r²SCAN gives As4 Be1 Mg1 Sn2 (I4̄) a volume of 25 Å³/atom.

HSE gives neutral H in an interstitial position (Hᵢ) in C1 Sb2 Sc4 (I4/mmm) (pure-element reservoirs, 35-atom supercell) (remark: doubtful: it includes the strain energy of another functional's geometry) a defect formation enthalpy ΔH_f of 0.2 eV.